First-principles data

Calculations on a (001)-oriented RbAuCdS2 surface (Pcca) (13.9 Å thick layer) with vdW-DF3-opt1 (remark: doubtful: it includes the strain energy of another functional's geometry) yield a surface formation energy of 0.6 J/m^2. With SG4, we obtain for a (11-20)-oriented ordered Mg0.2Cd0.8Te surface (R3m) (4.6 Å thick layer) (remark: doubtful: it includes the strain energy of another functional's geometry) a surface formation energy of 0.2 J/m^2.